Computed values

1. Y2Si2O7 in P21/m, Al substituting for Si (site 2 of 2), 1 in 8: mBJ total magnetic moment per cell 1 Bohr magnetons, largest single-site spin moment (m$_{max}$) 0.416 Bohr magnetons
2. MgZnSi2O6 in R3, Sb substituting for Si (site 1 of 2), 1 in 8: r2SCAN total magnetic moment per cell 1 Bohr magnetons, largest single-site spin moment (m$_{max}$) 0.147 Bohr magnetons
3. BiTeI, Si substituting for Bi in a sheet, under +0.75% of biaxial strain in its plane, 8.33% Si: PBE+D3(BJ) total magnetic moment per cell 1 Bohr magnetons, largest single-site spin moment (m$_{max}$) 0.349 Bohr magnetons
4. wurtzite AlAs in P6$_3$mc, neutral arsenic monovacancy ($\mathrm{V_{As}}$), calculated in a cell of 36 atoms: HSEsol total magnetic moment per cell 1 Bohr magnetons, largest single-site spin moment (m$_{max}$) 0.129 Bohr magnetons
5. Ga$_7$Te$_{10}$ in R32, neutral gallium monovacancy ($\mathrm{V_{Ga}}$) (site 1 of 3), calculated in a cell of 34 atoms: PBE+D4 total magnetic moment per cell 0.997 Bohr magnetons, largest single-site spin moment (m$_{max}$) 0.061 Bohr magnetons
6. sphalerite-type CdTe, bismuth replacing tellurium ($\mathrm{Bi_{Te}}$), 1 out of 16: PBE (remark: doubtful) total magnetic moment per cell 0.236 Bohr magnetons, largest single-site spin moment (m$_{max}$) 0.098 Bohr magnetons
7. Ge$_3$Si$_3$N$_8$ in R3, carbon replacing nitrogen ($\mathrm{C_{N}}$) (next to 3 Si), 1 out of 16: r2SCAN total magnetic moment per cell 1 Bohr magnetons, largest single-site spin moment (m$_{max}$) 0.384 Bohr magnetons
8. SiGe5N8 in Pm, neutral Ge vacancy (site 2 of 5), 28-atom cell: PBEsol (remark: doubtful: the moment doesn't fit the electron count, so bands are partly filled on this k-mesh) total magnetic moment per cell 3.724 Bohr magnetons, largest single-site spin moment (m$_{max}$) 0.701 Bohr magnetons
9. InGa$_2$AlO$_6$ in R3, neutral indium monovacancy ($\mathrm{V_{In}}$), calculated in a cell of 40 atoms: PBEsol total magnetic moment per cell 3 Bohr magnetons, largest single-site spin moment (m$_{max}$) 0.409 Bohr magnetons
10. CaZrTa$_2$O$_8$ in C2, tungsten replacing tantalum ($\mathrm{W_{Ta}}$) (site 2 of 2), 1 out of 4: PBEsol total magnetic moment per cell 1 Bohr magnetons, largest single-site spin moment (m$_{max}$) 0.673 Bohr magnetons
11. Ca3BN3 in P4/mmm, neutral Ca vacancy (6-fold site), 28-atom cell: r2SCAN (remark: doubtful) total magnetic moment per cell 2 Bohr magnetons
12. NaPt$_2$Se$_3$ in P6$_3$mc, neutral sodium-on-platinum antisite ($\mathrm{Na_{Pt}}$) (6-fold site), calculated in a cell of 24 atoms: PBE (remark: doubtful: the moment doesn't fit the electron count, so bands are partly filled on this k-mesh) total magnetic moment per cell 0.773 Bohr magnetons, largest single-site spin moment (m$_{max}$) 0.123 Bohr magnetons
13. MgZnO2 in P3m1, neutral Mg vacancy (site 1 of 3), 36-atom cell: r2SCAN (remark: doubtful: the moment doesn't fit the electron count, so bands are partly filled on this k-mesh) total magnetic moment per cell 1.75 Bohr magnetons, largest single-site spin moment (m$_{max}$) 0.386 Bohr magnetons
14. ZnO in P6$_3$mc, copper replacing zinc ($\mathrm{Cu_{Zn}}$) (site 1 of 2), doped with 25% copper: LDA+U (remark: doubtful) total magnetic moment per cell 0.479 Bohr magnetons, largest single-site spin moment (m$_{max}$) 0.257 Bohr magnetons
15. antiperovskite Li$_3$OCl, nitrogen replacing oxygen ($\mathrm{N_{O}}$), 1 out of 8: PBEsol total magnetic moment per cell 1 Bohr magnetons, largest single-site spin moment (m$_{max}$) 0.587 Bohr magnetons
16. MgZn2O3 in Cmc21, N substituting for O (site 2 of 3), 8.33% N: PBE total magnetic moment per cell 1 Bohr magnetons, largest single-site spin moment (m$_{max}$) 0.440 Bohr magnetons
17. K$_3$NaCr$_2$O$_8$ in P$\bar{3}$m1, bromine replacing oxygen ($\mathrm{Br_{O}}$) (2-fold site), doped with 12.5% bromine: MS2 total magnetic moment per cell 1 Bohr magnetons, largest single-site spin moment (m$_{max}$) 0.825 Bohr magnetons
18. HfTi$_2$SiO$_8$ in Pm, fluorine replacing oxygen ($\mathrm{F_{O}}$) (site 8 of 8), doped with 6.25% fluorine: WC total magnetic moment per cell 0.988 Bohr magnetons, largest single-site spin moment (m$_{max}$) 0.299 Bohr magnetons
19. GaAl$_3$PAs$_3$ in Pm, neutral aluminum-on-phosphorus antisite ($\mathrm{Al_{P}}$), calculated in a cell of 32 atoms: r2SCAN total magnetic moment per cell 2 Bohr magnetons, largest single-site spin moment (m$_{max}$) 0.199 Bohr magnetons
20. HfWO$_5$ in Pmma, neutral tungsten monovacancy ($\mathrm{V_{W}}$), calculated in a cell of 28 atoms: r2SCAN total magnetic moment per cell 6 Bohr magnetons, largest single-site spin moment (m$_{max}$) 0.964 Bohr magnetons
21. CdMgS$_2$ in P3m1, copper replacing cadmium ($\mathrm{Cu_{Cd}}$), 1 out of 9: AM05 total magnetic moment per cell 0.998 Bohr magnetons, largest single-site spin moment (m$_{max}$) 0.341 Bohr magnetons
22. orthorhombic MgSiN$_2$, neutral nitrogen monovacancy ($\mathrm{V_{N}}$) (site 1 of 2), calculated in a cell of 32 atoms: PBE+D3 total magnetic moment per cell 1 Bohr magnetons, largest single-site spin moment (m$_{max}$) 0.258 Bohr magnetons
23. Mo$_4$SSe$_3$Te$_4$ in P3m1, tantalum replacing molybdenum ($\mathrm{Ta_{Mo}}$) (next to 6 Te), 1 out of 16: r2SCAN+rVV10 total magnetic moment per cell 1 Bohr magnetons, largest single-site spin moment (m$_{max}$) 0.161 Bohr magnetons
24. InGa$_3$Te$_4$ in P3m1, chlorine replacing tellurium ($\mathrm{Cl_{Te}}$) (site 2 of 4), doped with 25% chlorine: PBE+D3(BJ) (remark: doubtful: the moment doesn't fit the electron count, so bands are partly filled on this k-mesh) total magnetic moment per cell 0.735 Bohr magnetons, largest single-site spin moment (m$_{max}$) 0.134 Bohr magnetons